Simulation summary

At the transition-state theory on r2SCAN+rVV10 level, the reaction O-H* + Ru(EtCp)2 → O-Ru(EtCp)* + EtCpH (Ru(EtCp)2 = bis(ethylcyclopentadienyl)ruthenium) at a full inhibitor layer of butanoic acid (bound by nPrCOOH + OH* → C4H7O2* + H2O; 3.4 per nm²) on a-SiO2 (4.1 OH/nm²) (supercell area 1.45 nm², p_gas = 10 Pa) (remark: not checked against measurements; a higher saddle may lie on the way; one patch of a glass that a learned potential made; the slab has a lower form; with estimated vibrations) shows a base-10 logarithm of the per-site net rate in s⁻¹ at 150 °C, assuming no competing reactions of -42.7, a base-10 logarithm of the per-site net rate in s⁻¹ at 250 °C, assuming no competing reactions of -35.2 and a base-10 logarithm of the per-site net rate in s⁻¹ at 350 °C, assuming no competing reactions of -30.1.